Calculated properties

KMgAlF6 in P4/nmm, tetragonal by DFT-r2SCAN → mass density 3.01 g/cm^3, ΔE vs. competing phases 70 meV/atom, energy of cohesion 4.91 eV atom⁻¹
CsUTiTe5 in Pmma, orthorhombic by r2SCAN+rVV10 (remark: the magnetic order is undecided) → magnetic moment 0.00 μB/atom
Ag2PdCl5 in P-1, triclinic by DFT-r2SCAN → magnetic moment 0.00 μB/atom
CaAlGeH in P4/nmm, tetragonal by r2SCAN+rVV10 → cell volume per atom 17.1 Å3/atom